Simulation summary

Q: What does r2SCAN+rVV10 on rev-vdW-DF2 geometries give for an ordered monolayer of the thiol C7H8S (R-SH → RS* + ½ H2, R = benzyl) on bare Ta(110) substrate (remark: not checked against measurements; a small difference, which magnifies errors; at one density or more, a packing with broken molecules is lower, so the layer may not last)?
A: The reaction energy per additional molecule as coverage goes from 4.35 to 5.21 nm⁻² (negative if favourable) is -2.0 eV.

Q: What does BEEF-vdW on rev-vdW-DF2 geometries give for an ordered monolayer of the thiol C12H23F3S (R-SH → RS* + H*, R = 12,12,12-trifluorododecyl, H* on a surface anion) on bare α-Al2O3(0001) (remark: not checked against measurements; a small difference, which magnifies errors; at one density or more, protons moved, so the layer isn't quite the equation's product; at one density or more, includes a rearrangement of the surface; at one density or more, a surface atom has sunk, which raises the work function, and another form may be as low)?
A: The reaction energy per additional molecule as coverage goes from 3.41 to 3.83 nm⁻² (negative if favourable) is -2.4 eV.

Task: estimate the r2SCAN+rVV10 on rev-vdW-DF2 geometries result for an ordered monolayer of the alcohol C12H26O (R-OH → RO* + H*, R = dodecyl, H* on a surface anion) on bare (001)-oriented monoclinic ZrO2 surface (remark: not checked against measurements; the surface may rebuild to a lower form; a small difference, which magnifies errors; at one density or more, includes a rearrangement of the surface).
Answer: reaction energy per additional molecule as coverage goes from 2.48 to 3.73 nm⁻² (negative if favourable) -3.2 eV

Task: estimate the r2SCAN+rVV10 on rev-vdW-DF2 geometries result for an ordered monolayer of the phosphonic acid C12H27O3P (R-PO(OH)2 → RPO3H* + H*, R = dodecyl, H* on a surface anion) on bare hexagonal La2O3(0001) (remark: not checked against measurements; a small difference, which magnifies errors; at one density or more, protons moved, so the layer isn't quite the equation's product; at one density or more, includes a rearrangement of the surface).
Answer: reaction energy per additional molecule as coverage goes from 2.99 to 3.74 nm⁻² (negative if favourable) -4.5 eV and reaction energy per additional molecule as coverage goes from 3.74 to 4.99 nm⁻² (negative if favourable) -0.2 eV

Task: estimate the BEEF-vdW on rev-vdW-DF2 geometries result for an ordered monolayer of the sulfonic acid C6H6O3S (R-SO3H → RSO3* + H*, R = phenyl, H* on a surface anion) on clean GaN(10-10) surface (remark: not checked against measurements; a small difference, which magnifies errors).
Answer: reaction energy per additional molecule as coverage goes from 2.43 to 3.04 nm⁻² (negative if favourable) -3.6 eV and reaction energy per additional molecule as coverage goes from 3.04 to 4.06 nm⁻² (negative if favourable) -2.6 eV

Q: What does BEEF-vdW on rev-vdW-DF2 geometries give for an ordered monolayer of the phosphonic acid C18H39O3P (R-PO(OH)2 → RPO3* + H2, R = octadecyl) on clean NiAl(110) surface (remark: not checked against measurements; a small difference, which magnifies errors; at one density or more, the molecules pull a cation off the surface, and may etch it)?
A: The reaction energy per additional molecule as coverage goes from 3.46 to 4.33 nm⁻² (negative if favourable) is -0.4 eV.

Q: What does r2SCAN+rVV10 on rev-vdW-DF2 geometries give for an ordered monolayer of the thiol C6H6S (R-SH → RS* + H*, R = phenyl, H* on a surface anion) on bare rutile TiO2(110) (remark: not checked against measurements; sensitive to the slab's thickness; a small difference, which magnifies errors; at one density or more, protons moved, so the layer isn't quite the equation's product)?
A: The reaction energy per additional molecule as coverage goes from 2.61 to 3.49 nm⁻² (negative if favourable) is -0.9 eV.

Q: What does r2SCAN+rVV10 on rev-vdW-DF2 geometries give for an ordered monolayer of the alkyne C12H5F17 (R-C≡CH → RCC* + ½ H2, R = 1H,1H,2H,2H-perfluorodecyl) on bare Ag(111) substrate (remark: not checked against measurements; a small difference, which magnifies errors)?
A: The reaction energy per additional molecule as coverage goes from 2.32 to 2.78 nm⁻² (negative if favourable) is -1.4 eV and the reaction energy per additional molecule as coverage goes from 2.78 to 3.47 nm⁻² (negative if favourable) is -1.5 eV.

Q: What does BEEF-vdW on rev-vdW-DF2 geometries give for an ordered monolayer of the aminosilane C16H37NSi (O-H* + R-SiMe2(NMe2) → O-SiMe2R* + HNMe2, R = dodecyl) on OH-terminated 4H-SiC(0001), one OH per outermost Si atom (remark: not checked against measurements; on the hexagonally stacked one of this polytype's two terraces; a small difference, which magnifies errors)?
A: The reaction energy per additional molecule as coverage goes from 2.04 to 2.44 nm⁻² (negative if favourable) is 1.3 eV.

Q: What does optB88-vdW on rev-vdW-DF2 geometries give for an ordered monolayer of the amine C12H27N (R-NH2 → RNH2*, R = dodecyl) on bare tetragonal SrTiO3(001), TiO2-ended (remark: not checked against measurements; a small difference, which magnifies errors)?
A: The reaction energy per additional molecule as coverage goes from 3.30 to 4.95 nm⁻² (negative if favourable) is -2.2 eV.

Task: estimate the optB88-vdW on rev-vdW-DF2 geometries result for an ordered monolayer of the phosphonic acid C11H26NO3P (R-PO(OH)2 → RPO3H* + ½ H2, R = 11-aminoundecyl) on bare Pt(111) (remark: not checked against measurements; a small difference, which magnifies errors; at one density or more, includes a rearrangement of the surface).
Answer: reaction energy per additional molecule as coverage goes from 4.28 to 5.00 nm⁻² (negative if favourable) -2.7 eV

Task: estimate the BEEF-vdW on rev-vdW-DF2 geometries result for an ordered monolayer of the phosphonic acid C12H24F3O3P (R-PO(OH)2 → RPO3H* + ½ H2, R = 12,12,12-trifluorododecyl) on bare RuAl(110) (remark: not checked against measurements; r2SCAN+rVV10's magnetism here may be an artefact; a small difference, which magnifies errors).
Answer: reaction energy per additional molecule as coverage goes from 3.19 to 3.99 nm⁻² (negative if favourable) -1.1 eV